DFT results

## trigonal MgZnSSe (space group #156), Vac_Zn⁰ center (next to 3 S and 1 Se), simulation box of 48 atoms
PBE results
average outward relaxation of the first-neighbor shell around the defect: 0.013 Å
max. displacement of host atoms: 0.286 Å

## monoclinic In₃Ga₂As₃Sb₂ (space group #8), In_Sb⁰ center (next to 4 In), simulation box of 30 atoms
r²SCAN results
average outward relaxation of the first-neighbor shell around the defect: -0.031 Å
max. displacement of host atoms: 0.139 Å

## monoclinic GeSi₂N₄ (space group #9), Vac_N⁰ center (site 1 of 4), simulation box of 28 atoms
PBE results
average outward relaxation of the first-neighbor shell around the defect: -0.060 Å
max. displacement of host atoms: 0.283 Å

## Al2AsPO8 (space group P222), neutral As-on-Al antisite (site 2 of 2), 24-atom cell
PBE+D3(BJ) results
average outward relaxation of the first-neighbor shell around the defect: 0.211 Å
max. displacement of host atoms: 0.233 Å

## C40 chromium disilicide, Vac_Si⁰ center, simulation box of 27 atoms
PBE results
average outward relaxation of the first-neighbor shell around the defect: -0.045 Å
max. displacement of host atoms: 0.201 Å

## FeNi4 (space group I4/m), neutral Fe vacancy, 30-atom cell
PBE results
average outward relaxation of the first-neighbor shell around the defect: -0.023 Å
max. displacement of host atoms: 0.044 Å

## cubic ZrTa₃C₄ (space group #221), Vac_C⁰ center (next to 4 Ta and 2 Zr), simulation box of 32 atoms
PBEsol results
average outward relaxation of the first-neighbor shell around the defect: 0.094 Å
max. displacement of host atoms: 0.130 Å

## HfZr3 (space group P-6m2), neutral Zr-on-Hf antisite, 36-atom cell
PBEsol results
average outward relaxation of the first-neighbor shell around the defect: 0.010 Å
max. displacement of host atoms: 0.011 Å

## trigonal In₆GaAlN₈ (space group #156), Vac_N⁰ center (site 3 of 4), simulation box of 32 atoms
PBEsol results
average outward relaxation of the first-neighbor shell around the defect: -0.019 Å
max. displacement of host atoms: 0.220 Å

## hexagonal Au₂InGa₂ (space group #194), Vac_In⁰ center, simulation box of 30 atoms
r²SCAN results
average outward relaxation of the first-neighbor shell around the defect: -0.015 Å
max. displacement of host atoms: 0.084 Å

## InGa4N5 (space group R3m), neutral Ga vacancy (site 4 of 4), 30-atom cell
PBE results
average outward relaxation of the first-neighbor shell around the defect: 0.262 Å
max. displacement of host atoms: 0.275 Å

## Ga3Al4P7 (space group R3m), neutral Ga vacancy (site 2 of 3), 42-atom cell
PBEsol results
average outward relaxation of the first-neighbor shell around the defect: -0.204 Å
max. displacement of host atoms: 0.241 Å

## hexagonal Ti₄InAlN₂ (space group #187), Vac_Ti⁰ center (site 1 of 2), simulation box of 32 atoms
PBE results
average outward relaxation of the first-neighbor shell around the defect: 0.083 Å
max. displacement of host atoms: 0.090 Å

## trigonal CdHg₂Zn₃Te₆ (space group #156), Cd_Hg⁰ center (site 2 of 2), simulation box of 36 atoms
LDA results
average outward relaxation of the first-neighbor shell around the defect: -0.011 Å
max. displacement of host atoms: 0.017 Å

## monoclinic In₅Al₃N₈ (space group #8), Vac_In⁰ center (site 3 of 5), simulation box of 32 atoms
PBEsol results
average outward relaxation of the first-neighbor shell around the defect: 0.124 Å
max. displacement of host atoms: 0.182 Å

## trigonal Si₃C (space group #156), C_Si⁰ center (site 3 of 9), simulation box of 36 atoms
r²SCAN results
average outward relaxation of the first-neighbor shell around the defect: -0.334 Å
max. displacement of host atoms: 0.425 Å

## trigonal Ge₃Si₂C (space group #156), Vac_C⁰ center, simulation box of 24 atoms
r²SCAN results
average outward relaxation of the first-neighbor shell around the defect: -0.236 Å
max. displacement of host atoms: 1.313 Å

## Hf2Zr2CN3 (space group R-3m), neutral C vacancy, 32-atom cell
PBE results
average outward relaxation of the first-neighbor shell around the defect: 0.076 Å
max. displacement of host atoms: 0.078 Å

## chloromagnesite (magnesium chloride), Vac_Mg⁰ center, 36-atom simulation cell, +2% equibiaxial strain parallel to (0001)
PBE+D3(BJ) results
average outward relaxation of the first-neighbor shell around the defect: 0.022 Å
max. displacement of host atoms: 0.090 Å

## tetragonal Sr₂ScVO₆ (space group #87), Sc_Sr⁰ center, simulation box of 30 atoms
PBE results
average outward relaxation of the first-neighbor shell around the defect: -0.059 Å
max. displacement of host atoms: 0.696 Å

## trigonal Ta₂NbC₃ (space group #164), Vac_Nb⁰ center, simulation box of 24 atoms
PBEsol results
average outward relaxation of the first-neighbor shell around the defect: 0.026 Å
max. displacement of host atoms: 0.102 Å

## trigonal Cd₂SnSe₃ (space group #164), Se_Sn⁰ center, simulation box of 24 atoms
PBE results
average outward relaxation of the first-neighbor shell around the defect: -0.033 Å
max. displacement of host atoms: 0.416 Å

## monoclinic Hf₃SSe₅ (space group #8), Vac_Hf⁰ center (next to 1 S and 5 Se), simulation box of 27 atoms
PBE+D3(BJ) results
average outward relaxation of the first-neighbor shell around the defect: -0.051 Å
max. displacement of host atoms: 0.210 Å

## rhombohedral MgZnGe₂O₆ (space group #146), Vac_O⁰ center (4-fold site), simulation box of 40 atoms
PBEsol results
average outward relaxation of the first-neighbor shell around the defect: -0.090 Å
max. displacement of host atoms: 0.420 Å